Formula & Space group & Case & measured & Theory & Remark & Result \\
\hline
Fe & R-3m & - & Fe (phase not stated): band gap 0 eV (a metal, no gap) & AM05 & - & calculated VBM–CBM gap 0.00 eV \\
RhCuAl4 & C2/m & - & - & DFT-r2SCAN & - & average nearest-neighbor distance at the 10-coordinate Rh site 2.665 Å \\
L10 CoPt & P4/mmm & -2.25% biaxial strain in the (001) plane, other dimensions held & - & OFR2 & doubtful & strain-induced change in total energy 27.25 meV/atom \\
Cs2SnCl5Br & I4mm & - & - & DFT-PBEsol & - & polycrystalline shear modulus in the Voigt-Reuss-Hill approximation 6.35 GPa; VRH-averaged elastic modulus E 16.07 GPa; c11 20.76 GPa; c12 5.43 GPa; c13 8.31 GPa \\
Ni4Au3 & I4/mmm & - & - & DFT (LDA) & doubtful: it includes the strain energy of another functional's geometry & heat of formation 0.10 eV atom⁻¹ \\
VPd2Au & R-3m & - & - & LAK & - & DOS within ~0.2 eV of EF 0.855 states/eV per atom; average Fermi velocity 4.299 10⁵ m/s \\
C4H3N3 & Pc & under 3 GPa & - & HSE06+D3(BJ) & - & calculated min. direct gap 5.510 eV \\
AgTmS2 & R-3m & - & - & DFT-HSE06 & doubtful: the cells may be in different spin or electronic states, so their differences needn't come from the stated change & magnetic moment 0.49 μ_B/atom \\